Calculated properties

rev-vdW-DF2 predicts that ZrMoSeTe3 [P3m1] has a formation energy of -0.61 eV per atom. PBE+D4 gives trimagnesium diantimonide [No. 224] (remark: doubtful: it includes the strain energy of another functional's geometry) a formation energy of -0.26 eV per atom. Experiment gives Mg3Sb2 (P-3m1) a formation enthalpy of -300.1 kJ/mol. r2SCAN gives W<sub>3</sub>MoIr<sub>2</sub>Cu<sub>2</sub> [No. 6] a formation energy of 0.08 eV per atom. PBEsol gives Ga<sub>2</sub>NP [No. 8] a formation energy of -0.34 eV per atom. vdW-DF-cx gives CdZnSi<sub>4</sub>O<sub>10</sub> [No. 38] (remark: doubtful: it includes the strain energy of another functional's geometry) a formation energy of -2.27 eV per atom. TPSS predicts that beta-PtAl has a formation energy of -0.93 eV per atom. Experimentally, PtAl (P213) has a formation enthalpy of -47.95 kcal/mol (298 K). PBEsol gives SmLa [No. 221] a formation energy of 0.09 eV per atom. PBE+U gives Li<sub>2</sub>MnGaF<sub>7</sub> [No. 74] a formation energy of -2.97 eV per atom. PBEsol gives PbTiO3 [R3m] a formation energy of -2.41 eV per atom. Experiment gives PbTiO3 (macedonite, P4mm) a formation enthalpy of -1198.7 kJ/mol (298.15 K). LAK gives SnGe2Si7 [R3m] (remark: doubtful: it includes the strain energy of another functional's geometry) a formation energy of 0.11 eV per atom. PBEsol predicts that lutetium orthotantalate [No. 7] (remark: doubtful: it includes the strain energy of another functional's geometry) has a formation energy of -3.37 eV per atom. PBE+U gives CsMnZrF<sub>7</sub> [No. 63] a formation energy of -3.62 eV per atom. PBE predicts that Mg<sub>2</sub>SiGeO<sub>6</sub> [No. 8] has a formation energy of -2.30 eV per atom. PET-OMat-S (machine-learned potential) predicts that ordered Ga<sub>0.5</sub>Al<sub>0.5</sub>P [No. 156] has a formation energy of -0.52 eV per atom. PET-MAD-S 1.6 (machine-learned potential) predicts that a freestanding sheet of GeSb<sub>2</sub>Se<sub>4</sub> has a formation energy of -0.20 eV per atom. PET-OMat-S (machine-learned potential) gives Cs<sub>2</sub>Sn<sub>2</sub>Cl<sub>3</sub>Br<sub>3</sub> [No. 99] a formation energy of -1.49 eV per atom. MACE-MPA-0 (machine-learned potential) predicts that Cu<sub>2</sub>ScGaO<sub>4</sub> [No. 162] has a formation energy of -1.96 eV per atom. WC predicts that ScTi<sub>2</sub>FeO<sub>6</sub> [No. 146] (remark: doubtful: it includes the strain energy of another functional's geometry) has a formation energy of -2.76 eV per atom. AM05 gives ZrRu2 [P63/mmc] a formation energy of -0.36 eV per atom. PBE+U predicts that Mg2NiRhO5 [Cc] has a formation energy of -1.94 eV per atom. revPBE+D3(BJ) gives GaB<sub>2</sub>Sb<sub>3</sub> [No. 156] (remark: doubtful: it includes the strain energy of another functional's geometry) a formation energy of 0.37 eV per atom. rSCAN predicts that BiVO4 [Cmmm] (remark: doubtful: it includes the strain energy of another functional's geometry) has a formation energy of -1.81 eV per atom. MACE-MPA-0 (machine-learned potential) gives CdPtSe2 [P-3m1] (remark: doubtful: it relaxed to a cell whose proportions differ from the given one's by over 8%) a formation energy of -0.19 eV per atom. SCAN predicts that LaNbN<sub>2</sub>Br<sub>2</sub> [No. 25] (remark: doubtful: it includes the strain energy of another functional's geometry) has a formation energy of -1.54 eV per atom. vdW-DF-C09 gives In<sub>2</sub>BSb<sub>3</sub> [No. 164] (remark: doubtful: it includes the strain energy of another functional's geometry) a formation energy of 0.35 eV per atom. PBE gives TmCoSi [No. 62] a formation energy of -0.76 eV per atom. MACE-MPA-0+D3(BJ) (machine-learned potential) predicts that KScTi<sub>2</sub>O<sub>6</sub> [No. 123] has a formation energy of -3.01 eV per atom. SevenNet-0 (machine-learned potential) predicts that Ba<sub>3</sub>SrZr<sub>2</sub>Nb<sub>2</sub>O<sub>12</sub> [No. 107] has a formation energy of -3.01 eV per atom. PBEsol predicts that InGa4As2Sb3 [I-4m2] has a formation energy of -0.13 eV per atom. TPSS predicts that MnAu<sub>3</sub> [No. 65] (remark: not the ground state; doubtful: it includes the strain energy of another functional's geometry) has a formation energy of 0.01 eV per atom. LDA predicts that Ta2WMoP4 [#156] (remark: doubtful: it includes the strain energy of another functional's geometry) has a formation energy of -0.81 eV per atom. MS2 gives NbSiC<sub>2</sub> [No. 156] (remark: doubtful: it includes the strain energy of another functional's geometry) a formation energy of 0.03 eV per atom.